Calculated properties

Calculations on CdInGaTe₂S₂ in P1 with PBEsol yield an E_f of -0.47 eV atom⁻¹.

With PBEsol, we obtain for Ba₂Zn₂SiSn in P-6m2 an E_f of -0.45 eV atom⁻¹.

Calculations on AgGaGeO₄ in I-4 with TPSS yield an E_f of -1.40 eV atom⁻¹.

Calculations on Cd₃HgSe₂Te₂ in P3m1 with LDA yield an E_f of -0.37 eV atom⁻¹.

With PBEsol, we obtain for Hf₃Au₆Zn₂Ga intermetallic in Immm an E_f of -0.46 eV atom⁻¹.

With r2SCAN, we obtain for Sc4MoWN8 in F222 an E_f of -1.31 eV atom⁻¹.

Calculations on LaAlPb intermetallic in I4₁md with vdW-DF2 (remark: doubtful: it includes the strain energy of another functional's geometry) yield an E_f of -0.20 eV atom⁻¹.

Calculations on Hg₃TeS₂ in C2 with PBEsol yield an E_f of -0.14 eV atom⁻¹.

Calculations on LaPtPb₃ intermetallic in I4mm with r2SCAN+SOC yield an E_f of -0.44 eV atom⁻¹.

With LDA, we obtain for the rubidium potassium gallium fluoride RbKGaF₅ in Pmmm an E_f of -2.97 eV atom⁻¹.

With r2SCAN, we obtain for the magnesium zinc scandium oxide MgZnSc₄O₈ in R3m an E_f of -3.37 eV atom⁻¹.

Calculations on AgSe₂O₅ in C2/c with r2SCAN+D3(BJ) yield an E_f of -0.63 eV atom⁻¹.

Calculations on NaBC in P6₃/mmc with PBEsol yield an E_f of -0.03 eV atom⁻¹.

With r2SCAN+SOC, we obtain for Y₆Zn₂AlIn₃ intermetallic in I4mm an E_f of -0.53 eV atom⁻¹.

Calculations on InAl₃As₃P in Pm with PBEsol yield an E_f of -0.38 eV atom⁻¹.

With LDA, we obtain for HfSn₂GeO₈ in C2/m (remark: doubtful: it includes the strain energy of another functional's geometry) an E_f of -2.44 eV atom⁻¹.

With r2SCAN, we obtain for Mn2NiSn in F-43m (remark: not the ground state) an E_f of -0.01 eV atom⁻¹.

With r2SCAN+SOC, we obtain for Sc₂ZrMg intermetallic in Pmm2 an E_f of 0.05 eV atom⁻¹.

With PBEsol, we obtain for SrLaPd₂ intermetallic in P4/mmm an E_f of -0.65 eV atom⁻¹.

With r2SCAN+SOC, we obtain for BaLa₃Al₈ intermetallic in P3m1 an E_f of -0.43 eV atom⁻¹.

Calculations on the lithium aluminum oxide LiAlO₂ in R-3m with RPA@r2SCAN yield an E_f of -2.82 eV atom⁻¹. In the lab, LiAlO2 (phase not stated) shows a formation enthalpy of -1190 kJ/mol (298 K).

With PBEsol, we obtain for K4SiGeAs4 in I222 an E_f of -0.42 eV atom⁻¹.

Calculations on BeZnSi₂SbP₃ in P1 with PBEsol yield an E_f of -0.20 eV atom⁻¹.

With r2SCAN+D3(BJ), we obtain for the lithium titanium fluoride Li₂TiF₆ in P-31m an E_f of -3.52 eV atom⁻¹.

With PET-OMAD-S (machine-learned potential), we obtain for the rubidium magnesium bismuth chloride RbMgBiCl₆ in P312 an E_f of -1.57 eV atom⁻¹.

With HSE06, we obtain for the barium lutetium arsenide BaLu₂As₂ in I4/mmm an E_f of -1.08 eV atom⁻¹.

With PET-OMat-S+D3(BJ) (machine-learned potential), we obtain for Na2ThCl6 in P-31m an E_f of -2.29 eV atom⁻¹.

Calculations on Ti₂CN in Pmmn with PET-MAD-S 1.6 (machine-learned potential) yield an E_f of -1.57 eV atom⁻¹.

Calculations on the hafnium telluride Hf₃Te₂ in I4/mmm with r2SCAN (remark: doubtful: it includes the strain energy of another functional's geometry) yield an E_f of -0.69 eV atom⁻¹.

Calculations on ZnIn₂SeS₃ in Cm with r2SCAN+D3(BJ)-ATM (remark: doubtful: it includes the strain energy of another functional's geometry) yield an E_f of -0.84 eV atom⁻¹.

With r2SCAN, we obtain for CuAl4GaO8 in R3m an E_f of -2.68 eV atom⁻¹.

With PET-MAD-S 1.6 (machine-learned potential), we obtain for TiIn4N5 in I-4m2 an E_f of -0.40 eV atom⁻¹.